When an O atom (bonded to 1 In, 1 Ga and 2 Zn; 3.75 Å from the defect) at interstitial H (charge +1; as a hydroxyl; nearest metals Zn at 2.5 Å, In at 2.6 Å, Ga at 3.0 Å, In at 3.0 Å and In at 3.2 Å) in InGaZnO4 in the amorphous state is calculated with HSE06 on r2SCAN geometries (remark: such values missed their lab check; a learned potential made the glass; includes a lasting rearrangement of the glass), the ¹⁷O C_Q is -2.40 MHz.
When an O atom (bonded to 4 In; 2.81 Å from the defect) at interstitial H (charge +1; as a hydroxyl; nearest metals In at 2.6 Å, Zn at 2.6 Å, In at 2.7 Å, In at 2.9 Å and In at 3.0 Å) in In-Zn-O in the amorphous phase (In:Zn at. ratio 1:1) is calculated with HSE06 on r2SCAN geometries (remark: such values missed their lab check; a learned potential made the glass; includes a lasting rearrangement of the glass), the ¹⁷O C_Q is 3.25 MHz.
We ran LAK on r2SCAN geometries on an O atom (bonded to 2 In and 2 Zn; 2.90 Å from the defect) at an O vacancy holding two H (charge 0; as two H on metals; the missing O was bonded to 2 In and 1 Ga; nearest metals Ga at 1.8 Å, In at 2.1 Å, Zn at 3.0 Å, In at 3.2 Å and Zn at 3.4 Å) in amorphous multicomponent oxide with In, Ga and Zn cations in a mole ratio of 5:1:6 (remark: such values missed their lab check; a learned potential made the glass; includes a lasting rearrangement of the glass) and found that its ¹⁷O C_Q is 1.99 MHz.
When an O atom (bonded to 2 In and 2 Ga; to 2 In and 1 Ga without the defect; 3.29 Å from the defect) at interstitial H (charge -1; as a hydroxyl; nearest metals Ga at 2.4 Å, Zn at 2.6 Å, Zn at 2.8 Å, In at 2.9 Å and Ga at 3.0 Å) in amorphous multicomponent oxide with In, Ga and Zn cations in a mole ratio of 4:2:3 is calculated with LAK on r2SCAN geometries (remark: such values missed their lab check; a learned potential made the glass; metals trap two of the electrons, and in HSE06 such forms are almost never as stable as charge +1), the ¹⁷O C_Q is -2.10 MHz.
When an O atom (bonded to 3 In and 1 Ga; 3.16 Å from the defect) at an O vacancy (charge 0; the missing O was bonded to 2 In and 1 Ga; nearest metals In at 1.5 Å, In at 1.8 Å, Ga at 1.9 Å, Ga at 3.5 Å and In at 3.6 Å) in In-Ga-O in the amorphous phase (In:Ga at. ratio 2:1) is calculated with r²SCAN (remark: such values missed their lab check; a learned potential made the glass), the ¹⁷O C_Q is 1.22 MHz and the ηQ is 0.46.
When an O atom (of a hydroxyl; neighbours Zn at 2.06 Å (which has 4 O), In at 2.21 Å (5 O), In at 2.37 Å (5 O); H at 0.990 Å; 0.99 Å from the defect) at interstitial H (charge -1; as a hydroxyl; nearest metals Zn at 2.3 Å, Zn at 2.4 Å, Ga at 2.5 Å, In at 2.7 Å and In at 3.0 Å) in amorphous multicomponent oxide with In, Ga and Zn cations in a mole ratio of 1:2:1 is calculated with LAK on r2SCAN geometries (remark: such values missed their lab check; a learned potential made the glass; metals trap two of the electrons, and in HSE06 such forms are almost never as stable as charge +1), the ¹⁷O C_Q is -4.85 MHz and the ηQ is 0.49.
When an O atom (bonded to 3 In and 1 Zn; 3.05 Å from the defect) at an O vacancy (charge +2; the missing O was bonded to 4 In; nearest metals In at 2.3 Å, In at 2.3 Å, In at 2.5 Å, In at 2.6 Å and Ga at 3.7 Å) in amorphous multicomponent oxide with In, Ga and Zn cations in a mole ratio of 4:1:1 is calculated with LAK on r2SCAN geometries (remark: such values missed their lab check; a learned potential made the glass), the ¹⁷O C_Q is 3.21 MHz.
We ran HSE06 on r2SCAN geometries on an O atom (bonded to 1 In, 1 Ga and 1 Zn; 2.62 Å from the defect) at an O vacancy holding two H (charge 0; as two H on metals; the missing O was bonded to 2 Ga and 1 Zn; nearest metals Ga at 1.9 Å, Zn at 1.9 Å, Ga at 2.2 Å, Ga at 2.8 Å and In at 3.6 Å) in amorphous multicomponent oxide with In, Ga and Zn cations in a mole ratio of 2:1:1 (remark: such values missed their lab check; a learned potential made the glass; includes a lasting rearrangement of the glass) and found that its ¹⁷O C_Q is 5.26 MHz.
We ran r²SCAN on an O atom (bonded to 4 In; 3.75 Å from the defect) at an O vacancy (charge 0; the missing O was bonded to 2 In and 1 Zn; nearest metals Zn at 1.7 Å, In at 1.9 Å, In at 2.1 Å, In at 3.3 Å and Zn at 3.5 Å) in amorphous In-Ga-Zn oxide (In:Ga:Zn = 2:1:3) (remark: such values missed their lab check; a learned potential made the glass; it may ionize in a larger cell) and found that its ¹⁷O C_Q is -1.86 MHz and its ηQ is 0.36.
We ran r²SCAN on an O atom (bonded to 2 In, 1 Ga and 1 Zn; 3.52 Å from the defect) at an O vacancy holding one H (charge -1; as H on metal; the missing O was bonded to 2 In and 2 Zn; nearest metals Zn at 1.6 Å, In at 1.9 Å, Zn at 2.3 Å, In at 2.8 Å and Zn at 3.5 Å) in amorphous multicomponent oxide with In, Ga and Zn cations in a mole ratio of 1:1:2 (remark: such values missed their lab check; a learned potential made the glass; metals trap two of the electrons, and in HSE06 such forms are almost never as stable as charge +1) and found that its ¹⁷O C_Q is 2.13 MHz and its ηQ is 0.56.
We ran LAK on r2SCAN geometries on an O atom (bonded to 3 In; 2.72 Å from the defect) at an O vacancy (charge +2; the missing O was bonded to 3 In; nearest metals In at 2.2 Å, In at 2.3 Å, In at 2.3 Å, In at 3.6 Å and In at 3.6 Å) in In-Ga-O in the amorphous phase (In:Ga at. ratio 3:1) (remark: such values missed their lab check; a learned potential made the glass) and found that its ¹⁷O C_Q is 2.58 MHz.
We ran LAK on r2SCAN geometries on an O atom (bonded to 2 Ga; to 3 Ga without the defect; 1.85 Å from the defect) at an O vacancy (charge +2; the missing O was bonded to 4 Ga; nearest metals Ga at 1.9 Å, Ga at 2.1 Å, Ga at 2.2 Å, Ga at 2.4 Å and Ga at 3.6 Å) in Ga-Zn-O in the amorphous phase (Ga:Zn at. ratio 5:1) (remark: such values missed their lab check; a learned potential made the glass) and found that its ¹⁷O C_Q is 4.51 MHz.
We ran LAK on r2SCAN geometries on an O atom (bonded to 3 Ga; 3.98 Å from the defect) at an O vacancy (charge 0; the missing O was bonded to 3 Ga; nearest metals Ga at 1.5 Å, Ga at 1.7 Å, Ga at 2.0 Å, Ga at 2.8 Å and Ga at 3.1 Å) in Ga2O3 in the amorphous state (remark: such values missed their lab check; a learned potential made the glass) and found that its ¹⁷O C_Q is 4.29 MHz.
We ran r²SCAN on an O atom (bonded to 2 In, 1 Ga and 1 Zn at 1.91 to 2.25 Å) in amorphous In-Ga-Zn oxide (In:Ga:Zn = 2:1:2) (defect-free, quenched sample 3) (remark: such values missed their lab check; a learned potential made the glass) and found that its ¹⁷O C_Q is 1.92 MHz and its ηQ is 0.57.
We ran LAK on r2SCAN geometries on an O atom (bonded to 3 Ga; 3.08 Å from the defect) at interstitial H (charge -1; as a hydroxyl; nearest metals Ga at 2.4 Å, Ga at 2.5 Å, Ga at 2.9 Å, In at 3.1 Å and Ga at 3.3 Å) in amorphous multicomponent oxide with In, Ga and Zn cations in a mole ratio of 1:4:1 (remark: such values missed their lab check; a learned potential made the glass; metals trap two of the electrons, and in HSE06 such forms are almost never as stable as charge +1) and found that its ¹⁷O C_Q is -3.80 MHz.
We ran HSE06 on r2SCAN geometries on an O atom (bonded to 4 In; to 3 In without the defect; 3.98 Å from the defect) at interstitial H (charge -1; as a hydroxyl; nearest metals In at 2.6 Å, In at 2.6 Å, In at 2.8 Å, In at 2.9 Å and In at 3.0 Å) in In2O3 in the amorphous state (remark: such values missed their lab check; a learned potential made the glass; it may ionize in a larger cell; metals trap two of the electrons, and in HSE06 such forms are almost never as stable as charge +1; includes a lasting rearrangement of the glass) and found that its ¹⁷O C_Q is -3.15 MHz.